beta-Ga2O3 [C2/m], Ti on Ga's site next to interstitial H, charge +1, spin 1/2, on the Ga site with 6 O at a mean 2.00 Å, about C1 symmetry, nucleus: Ti with 6 O at 1.95 to 2.21 Å, part of the defect and with the most spin | HSE06 hybrid DFT (remark: transition-metal guests' couplings missed their lab check; much of the isotropic part may be the PAW potential's error; the orbital term is left out, and may be large) | principal ⁴⁷Ti hyperfine value (smallest in size): 24.9 MHz | principal ⁴⁷Ti hyperfine value (middle in size): 29.5 MHz | principal ⁴⁷Ti hyperfine value (largest in size): 80.7 MHz | core-polarization part of the isotropic ⁴⁷Ti hyperfine coupling: 61.4 MHz
anatase (titanium dioxide), H–Y defect pair (H_{i}–Y_{Ti}), charge +1, spin 1/2, about Cs symmetry, nucleus: Ti with 6 O at 1.82 to 2.13 Å, 2.13 Å from the atom with the most spin | HSE06 hybrid DFT (remark: a lower, rearranged state exists) | principal ⁴⁷Ti hyperfine value (smallest in size): 2.52 MHz | principal ⁴⁷Ti hyperfine value (middle in size): 2.88 MHz | principal ⁴⁷Ti hyperfine value (largest in size): 3.05 MHz | core-polarization part of the isotropic ⁴⁷Ti hyperfine coupling: -0.97 MHz
tetragonal STO [I4/mcm], Mg–F defect pair (Mg_{Ti}–F_{O}), charge 0, spin 1/2, on the O site with 4 Sr and 2 Ti at a mean 2.49 Å, about C1 symmetry, nucleus: Ti with 6 O at 1.85 to 2.09 Å, 2.02 Å from the atom with the most spin | HSE06 hybrid DFT (remark: this charge is never the stable one; some of the distortion may be the host's own) | principal ⁴⁷Ti hyperfine value (smallest in size): 3.28 MHz | principal ⁴⁷Ti hyperfine value (middle in size): 4.00 MHz | principal ⁴⁷Ti hyperfine value (largest in size): 4.26 MHz | core-polarization part of the isotropic ⁴⁷Ti hyperfine coupling: -1.57 MHz